formula, case, method, remark, overall reaction energy per atom removed [eV]
F-terminated m-HfO2(-111) (18.3 F nm⁻²), "reaction Hf* + 4 F* + Hacnac(g) → Hf vacancy + HfF3(acnac)(g) + HF(g) (acnac = 4-iminopent-2-en-2-olate) at a top Hf atom (originally bonded to 6 F; already out on the surface, 6.3 Å from its lattice site), reconstructed surface, 1.31 nm² cell", ωB97M-V//r²SCAN+rVV10, "r2SCAN+rVV10 missed its lab check on which materials etch; the surface has many rebuilt forms, and lower ones may exist; the surface is metastable, as it has a lower form", 2.28